Calculated properties

Crystal, Space group, Case, Theory, Remark, Weak-field ordinary Hall coefficient at 295 K with the magnetic field along the a axis [×10⁻¹⁰ m³/C], "Ordinary R_H (B ∥ b, B → 0, 295 K) [×10⁻¹⁰ m³/C]", Ordinary weak-field Hall coefficient at 295 K with the field along the c axis (negative for electron-like carriers) [×10⁻¹⁰ m³/C], "295 K ordinary Hall coeff. (low field, avg. over directions, − for electrons, + for holes) [×10⁻¹⁰ m³/C]"
orthorhombic Ni3Sn2, Pnma, "at the r2SCAN equilibrium geometry, lattice constants ordered b < a < c", r2SCAN + Boltzmann transport with a constant mean free path, "this method missed its lab check; the bands' parts of the mean Hall coefficient nearly cancel, so unequal scattering could change even its sign", 1.16, 2.81, 0.027, 1.33